DFT results

| Formula | Space group | System | Functional | Remark | Result |
|---|---|---|---|---|---|
| Mo3Al | Pm-3n | Cr3Si-type structure, in tension along [111], other stresses relaxed | r²SCAN | - | lateral strain ε_lat normal to the plane containing the load axis and [1-10] at 15% longitudinal tensile strain -3.6 %; lateral strain ε_lat normal to the plane containing the load axis and [1-10] at 17.5% longitudinal tensile strain -4.1 %; lateral strain ε_lat normal to the plane containing the load axis and [1-10] at 20% longitudinal tensile strain -4.7 %; lateral strain ε_lat normal to the plane containing the load axis and [1-10] at 22.5% longitudinal tensile strain -5.2 %; lateral strain ε_lat normal to the plane containing the load axis and [1-10] at 25% longitudinal tensile strain -5.8 % |
| O vacancy near the interface of orthorhombic Hf0.5Zr0.5O2(100) on amorphous SiO2 | - | 1.8 Å into the orthorhombic Hf0.5Zr0.5O2 from interface 1 | HISS | one site in one model; the defect moves or rebonds away from this site; the same calculation in HSE06 missed its lab check | Fermi energy, from the orthorhombic Hf0.5Zr0.5O2 VBM, at which charge states +2 and 0 are equally stable 5.69 eV |
| single Mn adatom on diamond(111) passivated by one H per top-layer C atom | - | - | PBEsol | the same calculation in r2SCAN+rVV10 missed its lab check on metal adatoms | energy change on adsorbing an isolated atom on the surface (negative if bound) -0.104 eV |
| amorphous In-Ga-Zn-O (In:Ga:Zn = 2:1:2) | - | O atom (bonded to 2 In and 1 Zn; 3.30 Å from the defect) at an O vacancy holding two H (charge 0; as two H on metals; the missing O was bonded to 1 In, 1 Ga and 1 Zn; nearest metals Ga at 1.7 Å, Zn at 2.1 Å, In at 2.2 Å, Zn at 3.4 Å and Ga at 3.5 Å) | LAK on r2SCAN geometries | such values missed their lab check; a learned potential made the glass | ¹⁷O quadrupole coupling constant (C_Q) 2.78 MHz |
| hydroxylated monoclinic ZrO2 (-111) facet with 4.5 μ-OH groups per nm² | - | N atom (bonded to 2 C and Si, and to Zr of the surface; one of 2 alike) of intact adsorbed SiH(NMe2)3, coverage 0.75 per nm² | r2SCAN ΔSCF on r2SCAN+rVV10 geometries | its lab check passed, but had no case like this; a bond of the surface opens | N 1s core-level binding energy (CLBE, from the surface's pre-adsorption vacuum level, aligned to one measured peak) 403.90 eV |
| polar orthorhombic (Pca21) HfO2 with Y on 12.5% of the cation sites and compensating vacancies on 3.12% of the O sites | - | (001) film at -2% biaxial strain, one quasi-random Hf28Y4O62 cell | r²SCAN | not checked against measurements | one third of the trace of the static dielectric tensor at fixed strain 21.3; ε_zz^S (static, z along the film normal) 24.3; ⟨ε_∞⟩ 4.58; low-frequency dielectric constant along [100], the long axis, at constant strain 18.6; constant-strain static dielectric constant, b-axis component 20.9; κ along the polar axis c (static, fixed strain) 24.3 |
| OH-terminated amorphous InGaZnO4 (6.9 OH nm⁻²) | - | band of the O-H stretch of OH bonded to Ga and In (mixed with the O-H stretch of OH bonded to two Zn; one mode per cell) at the reacting site after the step O-H* + O-SiH3* → (O)2SiH2* + H2 (earlier: SiH3(NiPr2) binds at O-H and loses NiPr2 as HNiPr2), 1.2 nm² cell | rev-vdW-DF2 | such values missed their lab check in r2SCAN+rVV10; one small patch, and a learned potential made the glass; the product may have lower forms | harm. freq. 3635 cm^-1 |
| alpha-aluminum(III) oxide | - | O vacancy complexed with Al-site Ca, in its lowest form at each charge | HSE06 | the supercell may bias an open shell's anisotropy; not checked against measurements | dE_f/dε for biaxial strain in the (001) plane, tension positive, q = 0 -281 meV/%; dE_f/dε for uniaxial stress ∥ [100] (ε > 0 in tension, q = 0, min. over orientations) -118 meV/%; dE_f/dε for uniaxial stress ∥ [100] (ε > 0 in tension, q = 0, max. over orientations) -71 meV/% |